Computed values

TaCu2Ga3 [P4/mmm, #123] by PET-OMat-S (machine-learned potential) → V/N 14.9 A^3/atom